First-principles data

Q: What does r2SCAN+rVV10 give for monoclinic NaTlCeS3 [P2_1/m]?
A: The electron effective mass me* along the b direction is 32 m_e.

Task: estimate the r2SCAN+rVV10 result for emplectite BiCuS2.
Answer: a-axis electron effective mass 0.33 m_e, electron effective mass me* along the b direction 0.95 m_e and electron effective mass me* along the c direction 0.95 m_e